Relaxed structures from a DFT study of Pt on Nb's site at the 1/2⟨111⟩ edge dislocation in Nb (Im-3m)

They can include metastable forms and reference structures, such as a clean host or a free molecule. Learned potentials proposed many of the starting structures, and made any amorphous part.

The defect in the dipole's cell (Nb413Pt), relaxed in PBEsol with the first 233 atoms held:
414
Lattice="32.6508 0 0 0.5205 27.8185 -2.6723 0 0 8.0168" pbc="T T T"
Nb 3.41 17.716 -1.375
Nb 6.192 17.789 -1.361
Nb 11.954 26.943 -1.353
Nb 9.033 27.004 -1.351
Nb 8.995 17.804 -1.336
Nb 3.279 22.367 -1.34
Nb 6.155 22.422 -1.344
Nb 9.017 22.437 -1.348
Nb 32.827 26.71 -1.335
Nb 3.171 26.859 -1.346
Nb 6.121 26.969 -1.348
Nb 3.302 5.685 -0.053
Nb 6.39 5.885 -0.086
Nb 30.233 0.993 -0.014
Nb 0.581 1.146 -0.026
Nb 15.481 1.141 0.003
Nb 3.584 1.307 -0.032
Nb 12.477 1.31 0.004
Nb 6.557 1.438 -0.029
Nb 9.505 1.443 -0.002
Nb 21.5 5.403 -0.008
Nb 24.36 5.384 -0.013
Nb 27.224 5.407 -0.016
Nb 18.624 5.462 0.002
Nb 30.104 5.469 -0.021
Nb 0.351 5.561 -0.037
Nb 15.724 5.557 0.021
Nb 12.765 5.692 0.037
Nb 29.946 10.129 0.016
Nb 32.67 10.267 0.012
Nb 2.693 10.448 0
Nb 13.425 10.468 -0.014
Nb 5.356 10.669 -0.003
Nb 10.761 10.688 -0.009
Nb 8.059 10.792 -0.005
Nb 2.559 15.285 -0.034
Nb 5.293 15.411 -0.029
Nb 10.831 15.423 0.014
Nb 8.061 15.461 -0.008
Nb 2.405 20.04 -0.023
Nb 5.227 20.105 -0.019
Nb 8.063 20.132 -0.009
Nb 10.899 20.116 -0.001
Nb 2.25 24.59 0.007
Nb 5.172 24.683 -0.001
Nb 8.065 24.728 -0.011
Nb 10.952 24.707 -0.021
Nb 9.659 5.895 0.06
Nb 4.67 8.166 1.25
Nb 7.227 8.385 1.241
Nb 20.5 3.145 1.339
Nb 23.394 3.094 1.328
Nb 26.281 3.11 1.319
Nb 17.57 3.249 1.349
Nb 29.187 3.184 1.31
Nb 32.135 3.3 1.299
Nb 2.482 3.455 1.286
Nb 5.515 3.633 1.29
Nb 8.533 3.694 1.328
Nb 20.587 7.726 1.312
Nb 23.418 7.691 1.316
Nb 26.255 7.699 1.328
Nb 29.085 7.746 1.334
Nb 17.778 7.8 1.318
Nb 31.895 7.833 1.331
Nb 15.009 7.916 1.344
Nb 2.006 7.959 1.305
Nb 1.711 12.812 1.332
Nb 4.395 12.996 1.317
Nb 12.624 12.958 1.338
Nb 7.131 13.103 1.322
Nb 9.905 13.091 1.343
Nb 1.579 17.634 1.296
Nb 4.333 17.747 1.3
Nb 7.125 17.8 1.319
Nb 9.928 17.796 1.343
Nb 1.353 22.313 1.34
Nb 4.239 22.39 1.33
Nb 7.11 22.431 1.327
Nb 9.97 22.432 1.323
Nb 1.178 26.762 1.334
Nb 4.16 26.903 1.324
Nb 12.938 26.906 1.319
Nb 7.095 26.991 1.324
Nb 10.002 26.994 1.32
Nb 14.587 3.4 1.363
Nb 11.556 3.588 1.361
Nb 12.324 8.103 1.392
Nb 9.76 8.363 1.449
Nb 1.583 1.199 2.643
Nb 4.579 1.356 2.639
Nb 7.54 1.46 2.65
Nb 31.067 5.497 2.647
Nb 1.327 5.598 2.631
Nb 4.307 5.744 2.611
Nb 7.445 5.911 2.619
Nb 0.761 15.171 2.644
Nb 3.465 15.334 2.638
Nb 6.213 15.436 2.649
Nb 3.344 20.066 2.65
Nb 11.918 24.685 2.648
Nb 31.23 1.042 2.654
Nb 13.477 1.254 2.675
Nb 10.491 1.409 2.674
Nb 19.585 5.438 2.669
Nb 22.454 5.392 2.662
Nb 25.314 5.388 2.658
Nb 28.182 5.424 2.655
Nb 16.697 5.521 2.687
Nb 13.761 5.641 2.702
Nb 10.708 5.841 2.738
Nb 30.86 10.171 2.688
Nb 0.913 10.322 2.68
Nb 14.311 10.4 2.653
Nb 3.578 10.52 2.668
Nb 11.655 10.622 2.663
Nb 6.257 10.727 2.669
Nb 8.96 10.781 2.669
Nb 11.748 15.392 2.689
Nb 8.987 15.458 2.673
Nb 6.172 20.118 2.656
Nb 9.008 20.131 2.667
Nb 32.925 24.504 2.688
Nb 3.228 24.626 2.676
Nb 6.139 24.705 2.668
Nb 9.026 24.729 2.659
Nb 5.519 8.267 3.889
Nb 21.468 3.121 4.008
Nb 24.356 3.092 3.997
Nb 27.246 3.13 3.988
Nb 18.552 3.208 4.018
Nb 30.165 3.218 3.98
Nb 0.478 3.348 3.967
Nb 15.587 3.345 4.031
Nb 3.492 3.516 3.958
Nb 12.568 3.525 4.036
Nb 6.523 3.672 3.973
Nb 9.539 3.677 4.014
Nb 21.529 7.71 3.985
Nb 24.364 7.689 3.992
Nb 27.2 7.711 4.003
Nb 18.711 7.77 3.987
Nb 30.025 7.771 4.008
Nb 0.172 7.871 3.996
Nb 15.926 7.873 4.006
Nb 2.905 8.016 3.965
Nb 13.208 8.029 4.043
Nb 8.07 8.384 3.988
Nb 32.579 12.689 4.011
Nb 2.602 12.876 4
Nb 5.299 13.046 3.986
Nb 8.057 13.111 4.001
Nb 10.819 13.059 4.019
Nb 2.492 17.678 3.969
Nb 5.261 17.772 3.977
Nb 8.06 17.805 4
Nb 10.86 17.782 4.021
Nb 2.317 22.342 4.008
Nb 5.198 22.408 4.001
Nb 8.063 22.436 3.999
Nb 10.923 22.423 3.994
Nb 31.825 26.657 4.012
Nb 2.176 26.812 4.002
Nb 5.144 26.94 3.997
Nb 13.928 26.86 3.991
Nb 8.065 27.003 3.995
Nb 10.976 26.972 3.992
Nb 10.613 8.295 4.126
Nb 29.24 0.946 5.333
Nb 32.231 1.093 5.322
Nb 14.479 1.197 5.348
Nb 2.585 1.254 5.315
Nb 5.571 1.402 5.312
Nb 11.483 1.362 5.349
Nb 8.523 1.462 5.334
Nb 20.543 5.418 5.339
Nb 23.407 5.386 5.333
Nb 26.268 5.395 5.329
Nb 29.142 5.445 5.326
Nb 32.032 5.528 5.313
Nb 2.31 5.639 5.299
Nb 5.342 5.82 5.266
Nb 15.199 10.337 5.321
Nb 1.804 10.383 5.349
Nb 12.541 10.544 5.335
Nb 4.464 10.599 5.34
Nb 9.86 10.743 5.339
Nb 7.158 10.771 5.339
Nb 1.658 15.23 5.313
Nb 4.376 15.377 5.312
Nb 7.136 15.454 5.328
Nb 1.47 20.009 5.324
Nb 4.285 20.088 5.324
Nb 7.117 20.128 5.332
Nb 9.954 20.126 5.343
Nb 4.203 24.656 5.346
Nb 7.102 24.72 5.337
Nb 9.988 24.722 5.328
Nb 17.661 5.49 5.352
Nb 14.746 5.596 5.37
Nb 11.752 5.76 5.393
Nb 8.58 5.912 5.356
Nb 31.768 10.217 5.36
Nb 9.91 15.445 5.353
Nb 1.266 24.55 5.356
Nb 31.147 3.257 6.648
Nb 1.477 3.4 6.634
Nb 4.504 3.579 6.631
Nb 3.794 8.084 6.621
Nb 6.368 8.347 6.551
Nb 22.432 3.104 6.676
Nb 25.318 3.097 6.667
Nb 19.529 3.174 6.687
Nb 28.215 3.155 6.657
Nb 16.581 3.294 6.699
Nb 13.58 3.459 6.709
Nb 10.547 3.64 6.699
Nb 7.53 3.692 6.659
Nb 19.647 7.746 6.658
Nb 22.473 7.699 6.658
Nb 25.31 7.691 6.669
Nb 28.143 7.726 6.677
Nb 16.848 7.834 6.669
Nb 30.961 7.8 6.679
Nb 1.093 7.912 6.66
Nb 14.101 7.968 6.701
Nb 8.903 8.386 6.742
Nb 0.82 12.751 6.68
Nb 3.497 12.938 6.667
Nb 11.725 13.014 6.689
Nb 6.211 13.083 6.66
Nb 8.982 13.107 6.681
Nb 11.458 8.194 6.768
Nb 22.568 17.086 -1.356
Nb 25.264 17.085 -1.361
Nb 27.957 17.234 -1.359
Nb 19.887 17.284 -1.351
Nb 30.624 17.425 -1.369
Nb 0.668 17.586 -1.376
Nb 23.916 21.876 -1.365
Nb 20.719 22.024 -1.401
Nb 17.684 22.233 -1.377
Nb 11.879 22.415 -1.352
Nb 14.756 22.353 -1.362
Nb 20.939 26.442 -1.351
Nb 17.946 26.634 -1.359
Nb 14.935 26.808 -1.355
Nb 17.224 17.497 -1.336
Nb 14.534 17.655 -1.319
Nb 11.784 17.761 -1.319
Nb 27.13 22.008 -1.299
Nb 30.133 22.167 -1.318
Nb 33.044 22.278 -1.329
Nb 23.886 26.346 -1.332
Nb 26.837 26.417 -1.317
Nb 29.826 26.56 -1.324
Nb 21.77 19.493 -0.14
Nb 21.437 0.848 0.002
Nb 24.343 0.812 -0.002
Nb 27.266 0.874 -0.008
Nb 18.49 0.97 0.001
Nb 21.578 10.047 -0.04
Nb 24.375 10.021 -0.02
Nb 27.174 10.045 0.003
Nb 18.81 10.135 -0.044
Nb 16.092 10.276 -0.031
Nb 24.4 14.707 -0.037
Nb 21.628 14.78 -0.038
Nb 27.136 14.785 -0.016
Nb 18.909 14.926 -0.028
Nb 29.831 14.938 -0.02
Nb 16.247 15.129 -0.002
Nb 32.512 15.115 -0.027
Nb 13.56 15.301 0.014
Nb 19.203 19.792 -0.048
Nb 29.524 19.795 0.007
Nb 32.26 19.93 -0.016
Nb 16.486 19.966 -0.022
Nb 13.709 20.067 0.002
Nb 22.889 24.102 -0.012
Nb 25.914 24.139 0.017
Nb 19.868 24.278 -0.039
Nb 28.942 24.305 0.029
Nb 16.844 24.487 -0.044
Nb 31.941 24.462 0.02
Nb 13.868 24.632 -0.032
Nb 24.304 19.447 0.093
Nb 26.877 19.583 0.078
Nb 20.697 12.443 1.287
Nb 23.457 12.374 1.305
Nb 26.228 12.39 1.327
Nb 28.974 12.481 1.34
Nb 17.976 12.582 1.298
Nb 31.68 12.634 1.339
Nb 15.297 12.765 1.316
Nb 23.466 17.043 1.304
Nb 26.162 17.136 1.308
Nb 20.755 17.196 1.315
Nb 28.851 17.304 1.309
Nb 18.11 17.433 1.333
Nb 31.518 17.482 1.301
Nb 15.429 17.607 1.346
Nb 21.767 21.89 1.278
Nb 18.664 22.183 1.281
Nb 15.717 22.324 1.299
Nb 12.833 22.399 1.317
Nb 21.927 26.388 1.323
Nb 18.953 26.561 1.318
Nb 30.83 26.612 1.345
Nb 15.939 26.751 1.317
Nb 12.703 17.734 1.355
Nb 25.118 21.939 1.354
Nb 28.167 22.082 1.367
Nb 31.104 22.208 1.351
Nb 24.863 26.351 1.351
Nb 27.83 26.463 1.354
Nb 22.508 10.035 2.637
Nb 19.728 10.101 2.627
Nb 16.991 10.227 2.634
Nb 22.543 14.75 2.632
Nb 25.306 14.739 2.65
Nb 19.818 14.884 2.638
Nb 30.723 14.997 2.649
Pt 22.609 19.331 2.583
Nb 20.036 19.717 2.591
Nb 17.38 19.925 2.645
Nb 20.895 24.186 2.628
Nb 17.846 24.424 2.629
Nb 14.851 24.592 2.638
Nb 22.409 0.823 2.674
Nb 25.312 0.823 2.668
Nb 19.481 0.918 2.676
Nb 28.248 0.908 2.665
Nb 16.492 1.079 2.677
Nb 25.307 10.023 2.661
Nb 28.101 10.071 2.68
Nb 28.035 14.833 2.655
Nb 17.136 15.068 2.664
Nb 14.46 15.248 2.683
Nb 27.755 19.671 2.714
Nb 30.417 19.845 2.672
Nb 0.536 19.969 2.653
Nb 14.642 20.04 2.671
Nb 11.837 20.106 2.673
Nb 23.892 24.09 2.677
Nb 26.923 24.194 2.703
Nb 29.946 24.364 2.703
Nb 25.175 19.489 2.756
Nb 22.815 21.865 3.914
Nb 19.663 22.116 3.94
Nb 21.613 12.414 3.963
Nb 24.379 12.371 3.985
Nb 27.147 12.412 4.002
Nb 18.88 12.534 3.962
Nb 29.881 12.526 4.012
Nb 16.19 12.704 3.981
Nb 13.517 12.894 4.002
Nb 21.671 17.144 3.985
Nb 24.391 17.056 3.976
Nb 27.065 17.175 3.978
Nb 19 17.368 3.994
Nb 29.736 17.363 3.98
Nb 32.418 17.536 3.97
Nb 16.325 17.556 4.016
Nb 13.622 17.698 4.029
Nb 29.147 22.128 4.042
Nb 32.077 22.241 4.021
Nb 16.687 22.287 3.972
Nb 13.795 22.379 3.987
Nb 22.905 26.362 4.003
Nb 25.845 26.378 4.028
Nb 19.95 26.5 3.992
Nb 28.823 26.508 4.023
Nb 16.942 26.693 3.986
Nb 26.102 21.947 4.059
Nb 20.939 19.624 5.177
Nb 23.374 0.812 5.344
Nb 26.285 0.845 5.337
Nb 20.462 0.877 5.348
Nb 17.495 1.02 5.347
Nb 23.44 10.022 5.316
Nb 26.241 10.03 5.34
Nb 20.649 10.072 5.301
Nb 17.896 10.177 5.302
Nb 23.458 14.736 5.312
Nb 26.231 14.745 5.331
Nb 20.712 14.809 5.316
Nb 28.935 14.882 5.326
Nb 18.027 15.003 5.328
Nb 31.617 15.054 5.319
Nb 15.353 15.189 5.349
Nb 23.498 19.414 5.309
Nb 18.306 19.862 5.299
Nb 31.341 19.888 5.335
Nb 15.564 20.008 5.341
Nb 12.775 20.09 5.348
Nb 24.896 24.112 5.347
Nb 21.892 24.152 5.319
Nb 18.861 24.351 5.306
Nb 15.847 24.543 5.306
Nb 12.891 24.663 5.317
Nb 29.025 10.097 5.356
Nb 12.654 15.35 5.362
Nb 26.035 19.501 5.431
Nb 28.632 19.73 5.376
Nb 27.93 24.243 5.377
Nb 30.947 24.412 5.371
Nb 22.533 12.39 6.64
Nb 19.782 12.48 6.632
Nb 17.08 12.641 6.647
Nb 25.306 12.371 6.665
Nb 28.064 12.441 6.68
Nb 30.783 12.577 6.685
Nb 14.407 12.828 6.666

The defect in the dipole's cell (Nb413Pt), relaxed in PBEsol with the first 234 atoms held:
414
Lattice="32.6508 0 0 0.5205 27.8185 -2.6723 0 0 8.0168" pbc="T T T"
Nb 3.41 17.716 -1.375
Nb 6.192 17.789 -1.361
Nb 11.879 22.409 -1.353
Nb 14.924 26.809 -1.356
Nb 11.954 26.943 -1.353
Nb 9.033 27.004 -1.351
Nb 8.995 17.804 -1.336
Nb 11.789 17.762 -1.32
Nb 3.279 22.367 -1.34
Nb 6.155 22.422 -1.344
Nb 9.017 22.437 -1.348
Nb 32.827 26.71 -1.335
Nb 3.171 26.859 -1.346
Nb 6.121 26.969 -1.348
Nb 3.302 5.685 -0.053
Nb 6.39 5.885 -0.086
Nb 30.233 0.993 -0.014
Nb 0.581 1.146 -0.026
Nb 15.481 1.141 0.003
Nb 3.584 1.307 -0.032
Nb 12.477 1.31 0.004
Nb 6.557 1.438 -0.029
Nb 9.505 1.443 -0.002
Nb 21.5 5.403 -0.008
Nb 24.36 5.384 -0.013
Nb 27.224 5.407 -0.016
Nb 18.624 5.462 0.002
Nb 30.104 5.469 -0.021
Nb 0.351 5.561 -0.037
Nb 15.724 5.557 0.021
Nb 12.765 5.692 0.037
Nb 16.091 10.279 -0.03
Nb 32.67 10.267 0.012
Nb 2.693 10.448 0
Nb 13.425 10.468 -0.014
Nb 5.356 10.669 -0.003
Nb 10.761 10.688 -0.009
Nb 8.059 10.792 -0.005
Nb 2.559 15.285 -0.034
Nb 5.293 15.411 -0.029
Nb 10.831 15.423 0.014
Nb 8.061 15.461 -0.008
Nb 2.405 20.04 -0.023
Nb 5.227 20.105 -0.019
Nb 8.063 20.132 -0.009
Nb 10.899 20.116 -0.001
Nb 2.25 24.59 0.007
Nb 5.172 24.683 -0.001
Nb 8.065 24.728 -0.011
Nb 10.952 24.707 -0.021
Nb 9.659 5.895 0.06
Nb 4.67 8.166 1.25
Nb 7.227 8.385 1.241
Nb 20.5 3.145 1.339
Nb 23.394 3.094 1.328
Nb 26.281 3.11 1.319
Nb 17.57 3.249 1.349
Nb 29.187 3.184 1.31
Nb 32.135 3.3 1.299
Nb 2.482 3.455 1.286
Nb 5.515 3.633 1.29
Nb 8.533 3.694 1.328
Nb 20.587 7.726 1.312
Nb 23.418 7.691 1.316
Nb 26.255 7.699 1.328
Nb 29.085 7.746 1.334
Nb 17.778 7.8 1.318
Nb 31.895 7.833 1.331
Nb 15.009 7.916 1.344
Nb 2.006 7.959 1.305
Nb 1.711 12.812 1.332
Nb 4.395 12.996 1.317
Nb 12.624 12.958 1.338
Nb 7.131 13.103 1.322
Nb 9.905 13.091 1.343
Nb 4.333 17.747 1.3
Nb 7.125 17.8 1.319
Nb 9.928 17.796 1.343
Nb 4.239 22.39 1.33
Nb 7.11 22.431 1.327
Nb 9.97 22.432 1.323
Nb 1.178 26.762 1.334
Nb 4.16 26.903 1.324
Nb 12.938 26.906 1.319
Nb 7.095 26.991 1.324
Nb 10.002 26.994 1.32
Nb 14.587 3.4 1.363
Nb 11.556 3.588 1.361
Nb 12.324 8.103 1.392
Nb 9.76 8.363 1.449
Nb 1.583 1.199 2.643
Nb 4.579 1.356 2.639
Nb 7.54 1.46 2.65
Nb 31.067 5.497 2.647
Nb 1.327 5.598 2.631
Nb 4.307 5.744 2.611
Nb 7.445 5.911 2.619
Nb 3.465 15.334 2.638
Nb 6.213 15.436 2.649
Nb 3.344 20.066 2.65
Nb 11.918 24.685 2.648
Nb 31.23 1.042 2.654
Nb 16.484 1.085 2.673
Nb 13.477 1.254 2.675
Nb 10.491 1.409 2.674
Nb 19.585 5.438 2.669
Nb 22.454 5.392 2.662
Nb 25.314 5.388 2.658
Nb 28.182 5.424 2.655
Nb 16.697 5.521 2.687
Nb 13.761 5.641 2.702
Nb 10.708 5.841 2.738
Nb 30.86 10.171 2.688
Nb 0.913 10.322 2.68
Nb 14.311 10.4 2.653
Nb 3.578 10.52 2.668
Nb 11.655 10.622 2.663
Nb 6.257 10.727 2.669
Nb 8.96 10.781 2.669
Nb 11.748 15.392 2.689
Nb 8.987 15.458 2.673
Nb 6.172 20.118 2.656
Nb 9.008 20.131 2.667
Nb 11.842 20.102 2.672
Nb 3.228 24.626 2.676
Nb 6.139 24.705 2.668
Nb 9.026 24.729 2.659
Nb 5.519 8.267 3.889
Nb 21.468 3.121 4.008
Nb 24.356 3.092 3.997
Nb 27.246 3.13 3.988
Nb 18.552 3.208 4.018
Nb 30.165 3.218 3.98
Nb 0.478 3.348 3.967
Nb 15.587 3.345 4.031
Nb 3.492 3.516 3.958
Nb 12.568 3.525 4.036
Nb 6.523 3.672 3.973
Nb 9.539 3.677 4.014
Nb 21.529 7.71 3.985
Nb 24.364 7.689 3.992
Nb 27.2 7.711 4.003
Nb 18.711 7.77 3.987
Nb 30.025 7.771 4.008
Nb 0.172 7.871 3.996
Nb 15.926 7.873 4.006
Nb 2.905 8.016 3.965
Nb 13.208 8.029 4.043
Nb 8.07 8.384 3.988
Nb 2.602 12.876 4
Nb 13.518 12.897 4.004
Nb 5.299 13.046 3.986
Nb 8.057 13.111 4.001
Nb 10.819 13.059 4.019
Nb 2.492 17.678 3.969
Nb 5.261 17.772 3.977
Nb 8.06 17.805 4
Nb 10.86 17.782 4.021
Nb 2.317 22.342 4.008
Nb 5.198 22.408 4.001
Nb 8.063 22.436 3.999
Nb 10.923 22.423 3.994
Nb 2.176 26.812 4.002
Nb 5.144 26.94 3.997
Nb 13.928 26.86 3.991
Nb 8.065 27.003 3.995
Nb 10.976 26.972 3.992
Nb 10.613 8.295 4.126
Nb 29.24 0.946 5.333
Nb 32.231 1.093 5.322
Nb 14.479 1.197 5.348
Nb 2.585 1.254 5.315
Nb 5.571 1.402 5.312
Nb 11.483 1.362 5.349
Nb 8.523 1.462 5.334
Nb 20.543 5.418 5.339
Nb 23.407 5.386 5.333
Nb 26.268 5.395 5.329
Nb 29.142 5.445 5.326
Nb 32.032 5.528 5.313
Nb 2.31 5.639 5.299
Nb 5.342 5.82 5.266
Nb 15.199 10.337 5.321
Nb 1.804 10.383 5.349
Nb 12.541 10.544 5.335
Nb 4.464 10.599 5.34
Nb 9.86 10.743 5.339
Nb 7.158 10.771 5.339
Nb 1.658 15.23 5.313
Nb 4.376 15.377 5.312
Nb 7.136 15.454 5.328
Nb 4.285 20.088 5.324
Nb 7.117 20.128 5.332
Nb 9.954 20.126 5.343
Nb 4.203 24.656 5.346
Nb 7.102 24.72 5.337
Nb 9.988 24.722 5.328
Nb 12.888 24.658 5.317
Nb 17.661 5.49 5.352
Nb 14.746 5.596 5.37
Nb 11.752 5.76 5.393
Nb 8.58 5.912 5.356
Nb 31.768 10.217 5.36
Nb 9.91 15.445 5.353
Nb 12.66 15.353 5.362
Nb 1.266 24.55 5.356
Nb 31.147 3.257 6.648
Nb 1.477 3.4 6.634
Nb 4.504 3.579 6.631
Nb 3.794 8.084 6.621
Nb 6.368 8.347 6.551
Nb 22.432 3.104 6.676
Nb 25.318 3.097 6.667
Nb 19.529 3.174 6.687
Nb 28.215 3.155 6.657
Nb 16.581 3.294 6.699
Nb 13.58 3.459 6.709
Nb 10.547 3.64 6.699
Nb 7.53 3.692 6.659
Nb 19.647 7.746 6.658
Nb 22.473 7.699 6.658
Nb 25.31 7.691 6.669
Nb 28.143 7.726 6.677
Nb 16.848 7.834 6.669
Nb 30.961 7.8 6.679
Nb 1.093 7.912 6.66
Nb 14.101 7.968 6.701
Nb 8.903 8.386 6.742
Nb 0.82 12.751 6.68
Nb 3.497 12.938 6.667
Nb 11.725 13.014 6.689
Nb 6.211 13.083 6.66
Nb 8.982 13.107 6.681
Nb 11.458 8.194 6.768
Nb 22.574 17.088 -1.35
Nb 25.298 17.065 -1.366
Nb 27.96 17.235 -1.368
Nb 30.63 17.423 -1.369
Nb 0.671 17.586 -1.378
Nb 23.849 21.836 -1.397
Nb 20.646 22.066 -1.4
Nb 17.655 22.247 -1.373
Nb 14.755 22.35 -1.361
Nb 20.942 26.451 -1.356
Nb 17.94 26.639 -1.36
Nb 19.895 17.306 -1.345
Nb 17.227 17.503 -1.329
Nb 14.539 17.656 -1.317
Nb 27.122 22.003 -1.301
Nb 30.132 22.172 -1.312
Nb 33.045 22.278 -1.331
Nb 23.887 26.341 -1.339
Nb 26.831 26.404 -1.32
Nb 29.82 26.555 -1.326
Nb 21.811 19.546 -0.177
Nb 21.441 0.846 0
Nb 24.345 0.809 -0.006
Nb 27.264 0.87 -0.01
Nb 18.49 0.97 -0.001
Nb 21.575 10.049 -0.039
Nb 24.373 10.017 -0.019
Nb 27.172 10.045 0.003
Nb 18.807 10.136 -0.043
Nb 29.944 10.132 0.013
Nb 24.379 14.724 -0.022
Nb 21.618 14.764 -0.023
Nb 27.143 14.775 -0.01
Nb 18.922 14.945 -0.016
Nb 29.831 14.938 -0.023
Nb 16.25 15.131 0.002
Nb 32.511 15.114 -0.029
Nb 13.562 15.304 0.016
Nb 24.352 19.406 0.021
Nb 19.212 19.808 -0.049
Nb 29.531 19.791 0.012
Nb 32.264 19.931 -0.019
Nb 16.491 19.969 -0.006
Nb 13.713 20.064 0.003
Nb 22.889 24.115 -0.02
Nb 25.897 24.128 0.007
Nb 19.859 24.292 -0.037
Nb 28.933 24.296 0.028
Nb 16.834 24.493 -0.041
Nb 31.942 24.462 0.02
Nb 13.864 24.63 -0.03
Nb 26.894 19.571 0.059
Nb 20.692 12.441 1.291
Nb 23.454 12.374 1.306
Nb 26.228 12.383 1.33
Nb 28.975 12.48 1.339
Nb 17.976 12.586 1.301
Nb 31.681 12.633 1.338
Nb 15.299 12.767 1.317
Nb 23.472 17.052 1.318
Nb 26.17 17.119 1.308
Nb 20.783 17.221 1.329
Nb 28.849 17.301 1.308
Nb 18.123 17.44 1.337
Nb 31.519 17.482 1.298
Nb 1.577 17.633 1.295
Nb 24.995 21.88 1.348
Nb 21.737 21.957 1.268
Nb 18.659 22.189 1.298
Nb 31.11 22.209 1.346
Nb 1.358 22.311 1.337
Nb 15.717 22.318 1.308
Nb 12.835 22.395 1.318
Nb 24.868 26.345 1.342
Nb 21.928 26.398 1.319
Nb 18.943 26.579 1.311
Nb 30.826 26.61 1.344
Nb 15.931 26.755 1.315
Nb 15.445 17.609 1.353
Nb 12.709 17.733 1.355
Nb 28.14 22.067 1.355
Nb 27.827 26.457 1.351
Nb 22.508 10.03 2.639
Nb 19.726 10.099 2.629
Nb 16.99 10.226 2.637
Nb 22.543 14.748 2.642
Nb 25.318 14.71 2.644
Nb 19.808 14.872 2.645
Nb 30.725 14.996 2.648
Nb 0.756 15.174 2.642
Nb 22.65 19.436 2.552
Nb 20.106 19.73 2.62
Nb 17.41 19.922 2.647
Nb 0.539 19.97 2.65
Nb 20.869 24.221 2.635
Nb 17.834 24.434 2.626
Nb 14.846 24.592 2.638
Nb 22.412 0.825 2.671
Nb 25.314 0.819 2.666
Nb 19.48 0.924 2.67
Nb 28.249 0.907 2.662
Nb 25.308 10.023 2.662
Nb 28.102 10.066 2.68
Nb 28.04 14.829 2.655
Nb 17.142 15.071 2.669
Nb 14.464 15.249 2.684
Nb 27.753 19.662 2.718
Nb 30.432 19.85 2.664
Nb 14.644 20.036 2.674
Nb 23.886 24.088 2.663
Nb 26.911 24.174 2.688
Nb 29.942 24.357 2.697
Nb 32.933 24.51 2.686
Nb 25.178 19.454 2.803
Nb 21.612 12.412 3.966
Nb 24.379 12.367 3.989
Nb 27.146 12.412 4.008
Nb 18.877 12.532 3.971
Nb 29.88 12.527 4.013
Nb 16.189 12.706 3.985
Nb 32.575 12.694 4.009
Nb 24.374 17.035 3.981
Nb 21.653 17.137 3.997
Nb 27.067 17.183 3.978
Nb 19.008 17.374 4.008
Nb 29.743 17.368 3.976
Nb 32.417 17.535 3.969
Nb 16.336 17.557 4.017
Nb 13.624 17.698 4.028
Nb 22.805 21.846 3.965
Nb 26.134 21.966 4.036
Nb 19.647 22.135 3.956
Nb 29.159 22.131 4.028
Nb 32.078 22.247 4.017
Nb 16.683 22.286 3.968
Nb 13.792 22.374 3.986
Nb 22.912 26.357 3.995
Nb 25.845 26.368 4.022
Nb 19.949 26.509 3.986
Nb 28.823 26.506 4.021
Nb 16.938 26.696 3.987
Nb 31.83 26.663 4.014
Nb 23.381 0.811 5.342
Nb 26.287 0.841 5.337
Nb 20.464 0.88 5.345
Nb 17.491 1.025 5.346
Nb 23.44 10.024 5.318
Nb 26.24 10.031 5.342
Nb 20.65 10.072 5.302
Nb 17.895 10.181 5.304
Nb 23.461 14.729 5.316
Nb 20.72 14.832 5.313
Nb 26.222 14.755 5.331
Nb 28.935 14.885 5.325
Nb 18.032 15.01 5.335
Nb 31.616 15.056 5.318
Pt 23.494 19.28 5.296
Nb 20.933 19.653 5.253
Nb 18.3 19.878 5.314
Nb 31.336 19.892 5.332
Nb 1.47 20.005 5.321
Nb 15.575 20.005 5.341
Nb 12.778 20.085 5.345
Nb 21.892 24.139 5.305
Nb 18.841 24.37 5.3
Nb 15.834 24.548 5.307
Nb 29.024 10.1 5.356
Nb 15.359 15.193 5.352
Nb 26.055 19.526 5.428
Nb 28.648 19.741 5.362
Nb 24.885 24.086 5.354
Nb 27.925 24.239 5.372
Nb 30.946 24.415 5.369
Nb 22.531 12.388 6.643
Nb 19.784 12.487 6.636
Nb 25.302 12.374 6.669
Nb 28.062 12.441 6.68
Nb 17.083 12.646 6.651
Nb 30.783 12.578 6.684
Nb 14.409 12.831 6.668
